Computed values

Crystal; Space group; System; Theory; Remark; Result; observed
orthorhombic CoNi2TiAl4; No. 47; at the lattice parameters of CoNi2CuAl4; DFT (PBE); -; density of states within about 0.2 eV of the Fermi level 0.630 states/eV per atom; -
tetragonal Hf2Zn; No. 139; -; WC; -; "density of states within about 0.2 eV of the Fermi level 0.747 states/eV per atom; mean Fermi velocity 3.877 10⁵ m/s"; -
TiReS3Se; P3m1; -; SCAN; -; density of states within about 0.2 eV of the Fermi level 0.588 states/eV per atom; -
B2 NiAl; -; -; DFT (PBE); -; "density of states within about 0.2 eV of the Fermi level 0.424 states/eV per atom; mean Fermi velocity 7.273 10⁵ m/s; Drude plasma energy (mean over directions) 7.226 eV; resistivity times mean free path, ρλ (mean over directions) 7.252 10⁻¹⁶ Ω m²"; -
orthorhombic HfZrTi2N4; No. 47; +1.6% biaxial strain parallel to (010); DFT-LDA; -; "density of states within about 0.2 eV of the Fermi level 0.396 states/eV per atom; mean in-plane stress, positive in tension 10.15 GPa"; -
orthorhombic BaY2MnO5; No. 71; under uniaxial strain of +1.6% in the [100] direction, other dimensions fixed; DFT (PBEsol); -; "density of states within about 0.2 eV of the Fermi level 0.213 states/eV per atom; spin polarisation near the Fermi level -42.37 %; largest spin moment on one atom 3.740 μB"; -
C16 Zr2Ni; -; -0.8% biaxial strain parallel to (001); DFT (PBE); -; "density of states within about 0.2 eV of the Fermi level 1.058 states/eV per atom; energy relative to the unstrained cell 1.446 meV/atom; mean in-plane stress, positive in tension -1.505 GPa"; -
monoclinic GeSi6C; No. 6; -; DFT-LDA; -; density of states within about 0.2 eV of the Fermi level 0.088 states/eV per atom; -
trigonal MoNb2N3; No. 164; -; LAK; -; density of states within about 0.2 eV of the Fermi level 0.527 states/eV per atom; -
CoBi2GeO6; R3; -; r2SCAN meta-GGA; -; "density of states within about 0.2 eV of the Fermi level 0.503 states/eV per atom; spin polarisation near the Fermi level -100 %; largest spin moment on one atom 2.631 μB"; -
Mn4N; Pm-3m; -; DFT (PBE); doubtful; "density of states within about 0.2 eV of the Fermi level 0.929 states/eV per atom; spin polarisation near the Fermi level 56.52 %; largest spin moment on one atom 3.666 μB"; ordered moment = 4 μB (for Mn, corner site, approximate)
tetragonal Sr2ZrRuO6; No. 87; -; r2SCAN meta-GGA; -; "density of states within about 0.2 eV of the Fermi level 0.257 states/eV per atom; spin polarisation near the Fermi level -100 %; largest spin moment on one atom 1.458 μB"; -
rhombohedral Co2Ni2Cu; No. 160; +0.75% biaxial strain parallel to (0001); DFT-LDA; -; "density of states within about 0.2 eV of the Fermi level 1.053 states/eV per atom; spin polarisation near the Fermi level -68.36 %; largest spin moment on one atom 1.628 μB; energy relative to the unstrained cell 1.428 meV/atom"; -
InSnTe2; P4/mmm; +0.5% biaxial strain in the (001) plane; DFT (PBEsol); -; "density of states within about 0.2 eV of the Fermi level 0.424 states/eV per atom; mean Fermi velocity 6.036 10⁵ m/s; energy relative to the unstrained cell 0.250 meV/atom; mean in-plane stress, positive in tension 0.504 GPa"; -
rhombohedral RuIr; No. 166; -; DFT (PBE); -; "density of states within about 0.2 eV of the Fermi level 0.940 states/eV per atom; mean Fermi velocity 6.754 10⁵ m/s"; -
cubic Ba2WReO6; No. 225; -; DFT (PBEsol); -; density of states within about 0.2 eV of the Fermi level 0.334 states/eV per atom; -